First-principles data

Formula & Symmetry & Method & Result \\
\hline
LiIn$_2$Br$_3$ & No. 62 & r²SCAN+rVV10 & Li–Br nearest-neighbor distance 2.50 angstrom; In–Br nearest-neighbor distance 3.16 angstrom \\
GaCrF$_4$ & No. 15 & r²SCAN+U & E_above_hull 95 meV per atom; density ρ 4.08 g/cm^3 \\
TiCoNiSi & No. 216 & DFT-r2SCAN & unscreened Drude plasma energy 1.33 eV; lowest-energy plasmon 19.07 eV; α$_s$ (opaque sample) 49 %; luminous transmittance of a 10 nm thick film 31 %; average interband ε₂ between 800 and 2500 nm 37 \\
C6H7ClN2O2 & P-1 & r²SCAN+rVV10 & mean net atomic charge of C from Bader analysis 0.09 e; mean net atomic charge of H from Bader analysis 0.29 e; mean net atomic charge of O from Bader analysis -0.49 e; mean net atomic charge of N from Bader analysis -0.41 e; mean net atomic charge of Cl from Bader analysis -0.76 e \\
VGeSb & No. 129 & DFT-r2SCAN & plasma frequency 1.69 eV; √⟨v_F²⟩ 2.75 ×10⁵ m/s; ρλ 54.4 ×10⁻¹⁶ Ω m²; plasma frequency along the direction where it is lowest 1.52 eV; maximum plasma frequency 1.77 eV; ρλ along the most favorable axis 47.2 ×10⁻¹⁶ Ω m² \\
Cs$_3$RbMg$_2$Br$_8$ & No. 164 & r²SCAN with spin–orbit coupling & valence-band spin splitting 0.00 meV; valence-band spin-splitting coefficient α 0.00 eV Å; conduction-band spin splitting 0.00 meV; conduction band spin splitting parameter α$_c$ 0.00 eV Å \\
C$_{16}$H$_{15}$BrN$_2$O & No. 2 & r²SCAN+rVV10 shifted to the HSE06 gap & long-wavelength refractive index 1.78; electronic part of the relative permittivity (ε$_{el}$) 3.17; refractive index at a wavelength of 589 nm 1.83; long-wavelength Δn 0.290; optical birefringence at 589 nm 0.334; Abbe number 19 \\
ScMgSi & I4/mmm & DFT-r2SCAN & Sc–Si nearest-neighbor distance 2.75 angstrom; shortest Mg–Mg bond length 2.82 angstrom \\